DFT-PBEsol gives a (100) film of ScHf2Zn9 (about 8 Å thick (on the ordered crystal's own axes), with Hg for the outermost Zn) a D(E) averaged from about 0.2 eV below to about 0.2 eV above E_F of 0.726 states/eV per atom.

HISS gives a (11-20) slab of Nb4AgSnC2 (P-6m2, No. 187) (film thickness 6.3 Å) a D(E) averaged from about 0.2 eV below to about 0.2 eV above E_F of 0.455 states/eV per atom.

vdW-DF3-opt2 gives BaPdBiSb (Cmcm) a D(E) averaged from about 0.2 eV below to about 0.2 eV above E_F of 0.358 states/eV per atom.

DFT (r2SCAN) gives a thin film exposing the (110) face of Ir5CoAl4 (roughly 8 Å in thickness, outermost Co sites occupied by Cu) a D(E) averaged from about 0.2 eV below to about 0.2 eV above E_F of 0.508 states/eV per atom, a spin polarisation near the Fermi level of 1.54 % and a largest single-site spin moment (m_max) of 2.184 μ_B.